Simulation summary

monoclinic HfO2 [P21/c], defect pair of an In-for-Hf substitution and a vacant O site (In_Hf–Va_O), charge 0, spin 1/2, on the O site with 3 Hf at a mean 2.08 Å, about C1 symmetry by HSE06 (remark: this charge is never the stable one) → net spin on all the Hf atoms 0.26 electrons, net spin on all the In atoms 0.33 electrons, net spin on all the O atoms 0.41 electrons